{"formula": "Magnéli phase tetravanadium heptoxide", "case": "transition: Curie", "xc": "HSE06 fit to orders", "Curie-Weiss temperature by the fit to orders in HSE06 [K]": 34, "experiment": "Curie-Weiss temperature = -20 K (fit above the metal-insulator transition)"}